First-principles data

We ran PBEsol on HSE06 geometries on C on P's site next to a vacancy of P in zinc-blende InP in F-43m (charge +1, spin 1/2, about Cs symmetry, nucleus: In with 3 P at 2.52 Å, 4.43 Å from the atom with the most spin, mean of 2 alike) (remark: this charge is never the stable one) and found that its site spin magnetisation (Voronoi-cell integration) is 0.149 electrons. We ran LAK on r2SCAN geometries on an H atom (neighbours Zn at 1.74 Å (which has 3 O), In at 1.85 Å (4 O); nearest O at 2.65 and 2.78 Å) at interstitial H (charge -1; as H on metal; nearest metals Zn at 1.7 Å, In at 1.9 Å, Zn at 2.8 Å, Zn at 3.0 Å and Zn at 3.4 Å) in amorphous In-Zn mixed oxide with a molar In-to-Zn ratio of 2:1 (remark: such values missed their lab check, which had only other elements; a learned potential made the glass; usually not the lowest form at this charge; includes a lasting rearrangement of the glass) and found that its electric quadrupole coupling constant C_Q of the ²H nucleus is 0.064 MHz and its η (EFG) is 0.26. We ran LDA on perovskite SrZrO3:Ga,F (1 Ga_Zr + 1 F_O per 8 f.u.) (lowest arrangement found, stress-free, space group P1, pseudocubic axes a ≤ b ≤ c) (remark: not checked against measurements; includes local shifts around the defects) and found that its mean Zr polar displacement along the a axis is 0.001 Å, its mean polar displacement Δ_Zr along b is 0.007 Å and its mean polar displacement Δ_Zr along c is 0.023 Å. When nitrogen diffusion in bulk face-centered cubic gold is calculated with r²SCAN (remark: this method missed its lab check), the excess energy of N on a substitutional site over the most favorable N configuration there is 0.34 eV and the ΔE(N_i) relative to the most stable N state there is 0.00 eV. We ran r²SCAN on InGaZnO4 (R3m) with Re on 11.1% of the Zn sites (1.4×10²¹ cm⁻³) (crystal with Ga and Zn in separate layers, periodic array of neutral dopants, at the undoped r2SCAN lattice, site symmetry 1, no spin-orbit coupling) (remark: not checked against measurements; another form is close in energy, and other methods may prefer it) and found that its valence-band shift ΔEv relative to the undoped crystal, aligned at the host cores is -0.136 eV, its spectral weight retained by the valence band edge is 68 %, its projection of the VBM state onto Re is 0.9 % and its VB edge exchange splitting (minority spin minus majority spin) is 0.048 eV. We ran harmonic transition-state theory on RPBE//rev-vdW-DF2 on CH2CHCC* dissociation to CHCHCC* and H* on C54-phase TiSi2(131) with mixed Si/Ti termination (indexed with a < b < c) and found that its log10 of the rate constant of the forward reaction in s⁻¹ at 200 °C is 6.2, its log10 of the rate constant of the forward reaction in s⁻¹ at 300 °C is 7.3, its log10 of the rate constant of the forward reaction in s⁻¹ at 400 °C is 8.0 and its log10 of the reverse rate coefficient in s⁻¹ per surface site at 300 °C, for unit coverages of the reacting species is 9.4. When AbC CaB-stacked ZrSSe on HfSe2, with ZrSSe ordered Se-Zr-S from the bottom (sites lettered from the bottom, anions in capitals, strained to a common lattice) is calculated with optB86b-vdW (remark: not checked against measurements), the electrostatic potential offset between vacuum plateaus (top minus bottom) is 8.5 mV. When WF6* dissociation to WF5* + F* over F-precovered (14.5 nm⁻²), Si-terminated tetragonal WSi2(112) (1.24 nm² cell) is calculated with rev-vdW-DF2 (remark: this method missed its lab check on clean surfaces' barriers; the barrier may be too high, as the path starts above the reactants' lowest state; the surface itself rearranges; counts from the reactant's rearranged layer; the top may be too high, as its layer is in a higher form than the reactant's; may include a further rebuilding of the surface; no saddle, and the path may rise further), the highest energy on the proposed pathway, relative to the vapor-phase reactant is 0.95 eV.